CdCl6PbRb2 (P4/mmm, tetragonal), at 3 GPa by PET-MAD-S 1.6 (machine-learned potential) -> mean atomic volume 29.6 Å³ per atom
C5NbTa2Ti2 (Imm2, orthorhombic) by LAK -> mean atomic volume 11.1 Å³ per atom